Calculated properties

| crystal | case | method | remark | core-level C 1s binding-energy shift (relative to C bonded to 3 H and Si in gaseous SiMe2(NMe2)2) [eV] |
|---|---|---|---|---|
| amorphous SiO2 with 4.1 OH per nm² | C atom (in C2H6Si; bonded to 3 H and Si; one of 2 alike) of the adsorbed product of the step O-H* + O-SiMe2(NMe2)* → (O)2SiMe2* + HNMe2 (earlier: SiMe2(NMe2)2 binds at O-H and loses NMe2 as HNMe2), coverage 0.69 per nm² | PBEsol ΔSCF on r2SCAN+rVV10 geometries | not checked against measurements; one small patch, and a learned potential made the glass; the surface is metastable, as it has a lower form; the product may have lower forms | 0.49 |